First-principles data

Formula  Symmetry  System  Functional  Remark  Result
Sc5SbTe4  I4/m  (100) surface, 9.2 Å film  r2SCAN+rVV10  doubtful: it includes the strain energy of another functional's geometry  surface energy σ 0.77 J/m²
monoclinic ordered Ga0.75Al0.25P0.5Sb0.125As0.375  Cm  -  HSE06  -  formation energy -0.47 eV/atom